Simulation summary

Task: estimate the r²SCAN+U+rVV10 result for trigonal KCaCrCl6 [P-31c, no. 163].
Answer: hole eff. mass (ab plane) 9.6 mₑ and hole effective mass along c 6.6 mₑ

Q: What does r²SCAN+rVV10 give for tetragonal Au2S [P4/nmm, no. 129]?
A: The B/G is 2.81, the speed of longitudinal sound waves is 2.26 km/s, the shear-wave speed cs is 1.11 km/s, the average sound velocity is 1.24 km/s, the TD is 131 K and the amorphous limit of the lattice thermal conductivity is 0.31 W/m·K.

Q: What does r²SCAN shifted to the HSE06 gap give for CaSe2 [I4/mcm]?
A: The ordinary index no at 589 nm (E ⊥ c) is 3.09 and the refractive index nc at 589 nm is 2.37.

Q: What does r²SCAN+rVV10 give for rhombohedral C6H12PON3 [R3m, no. 160]?
A: The formation energy per atom is -0.19 eV per atom.